Computed values

## amorphous SiO2 surface with an OH density of 4.1 nm⁻², Mo(CO)6 adsorbed on a full inhibitor layer of 2,2,6,6-tetramethyl-3,5-heptanedione (enol) (bound by Hthd + OH* → C11H19O2* + H2O; 1.4 per nm²), less one molecule per cell,, 1.45 nm² cell, gas at 10 Pa
transition-state theory on ωB97M-V//r²SCAN+rVV10 results
remark: not checked against measurements; one patch of a glass that a learned potential made; the slab has a lower form; with estimated vibrations
log10 of the equilibrium fractional coverage by the intact molecule, ignoring reactions (250 °C): -4.8